Computed values

According to r2SCAN meta-GGA, amorphous Ti50Nb30Ge20 oxide (remark: a learned potential made the glass) has an ε_s of 20.547.

According to r2SCAN meta-GGA, amorphous HfO2-ZrO2-La2O3-Y2O3 (22.7 mol% ZrO2, 10.8 mol% La2O3 and 2.8 mol% Y2O3, balance HfO2) (remark: a learned potential made the glass) has an ε_s of 21.666.

At the r2SCAN+rVV10 level, amorphous Sb39Se28S19Te14 (remark: a learned potential made the glass) shows an ε(0) of 36.2.

At the r2SCAN meta-GGA level, amorphous Zr35Al27Ti21Si17 oxide (remark: a learned potential made the glass) shows an ε_s of 14.944.

At the r2SCAN meta-GGA level, amorphous SnO2-Al2O3-GeO2 (23.5 mol% Al2O3 and 8.6 mol% GeO2, balance SnO2) (remark: a learned potential made the glass) shows an ε_s of 13.046.

At the r2SCAN meta-GGA level, amorphous Si64B36 oxide (remark: a learned potential made the glass) shows an ε_s of 3.577.

According to r2SCAN meta-GGA, amorphous La2O3-Al2O3-HfO2 (26.3 mol% Al2O3 and 24.6 mol% HfO2, balance La2O3) (remark: a learned potential made the glass) has an ε_s of 19.970.

At the r2SCAN meta-GGA level, amorphous Hf67Zr25Zn8 oxide (remark: a learned potential made the glass) shows an ε_s of 20.472.

According to r2SCAN meta-GGA, amorphous TiO2-ZnO-Ta2O5-Al2O3 (19.4 mol% ZnO, 4.3 mol% Ta2O5 and 3.2 mol% Al2O3, balance TiO2) (remark: a learned potential made the glass) has an ε_s of 26.653.

At the r2SCAN meta-GGA level, amorphous Hf90Y10 oxide (remark: a learned potential made the glass) shows an ε_s of 20.210.

According to r2SCAN meta-GGA, amorphous Al2O3-TiO2-ZrO2-SiO2 (24.5 mol% TiO2, 21.6 mol% ZrO2 and 10.1 mol% SiO2, balance Al2O3) (remark: a learned potential made the glass) has an ε_s of 12.150.

According to r2SCAN meta-GGA, amorphous Al2O3-ZrO2-SrO (32.8 mol% ZrO2 and 10.9 mol% SrO, balance Al2O3) (remark: a learned potential made the glass) has an ε_s of 11.170.

At the r2SCAN meta-GGA level, amorphous Si0.55Al0.45O0.94N0.55 (remark: a learned potential made the glass) shows an ε_s of 7.799.

According to r2SCAN meta-GGA, amorphous Sn0.6Zn0.27In0.13O1.665 (remark: a learned potential made the glass) has an ε_s of 14.275.

According to r2SCAN meta-GGA, amorphous In0.65Sn0.35O1.675 (remark: a learned potential made the glass) has an ε_s of 15.140.

According to r2SCAN meta-GGA, amorphous TiO2-Nb2O5-SiO2 (24.2 mol% Nb2O5 and 12.4 mol% SiO2, balance TiO2) (remark: a learned potential made the glass) has an ε_s of 21.925.

At the r2SCAN meta-GGA level, amorphous Se61Ge27As12 (remark: a learned potential made the glass) shows an ε_s of 10.468.

At the r2SCAN meta-GGA level, amorphous ZnO-GeO2-In2O3 (20.3 mol% GeO2 and 7 mol% In2O3, balance ZnO) (remark: a learned potential made the glass) shows an ε_s of 12.004.

According to r2SCAN meta-GGA, amorphous Se37Ge34As29 (remark: a learned potential made the glass) has an ε_s of 17.113.

According to r2SCAN meta-GGA, amorphous SiO2-Al2O3-MgO (18.5 mol% MgO and 15.6 mol% Al2O3, balance SiO2) (remark: a learned potential made the glass) has an ε_s of 5.893.

According to r2SCAN meta-GGA, amorphous Te46S25Ge21Se8 (remark: a learned potential made the glass) has an ε_s of 21.756.

At the r2SCAN meta-GGA level, amorphous WO3/Nb2O5-doped Al2O3 (9.5 mol% WO3 and 8.6 mol% Nb2O5) (remark: a learned potential made the glass) shows an ε_s of 10.143.

According to r2SCAN meta-GGA, amorphous Al46La24Y19B11 oxynitride with 41% N (remark: a learned potential made the glass) has an ε_s of 16.348.

According to r2SCAN meta-GGA, amorphous Y2O3-doped HfO2 (23.5 mol% Y2O3) (remark: a learned potential made the glass) has an ε_s of 19.270.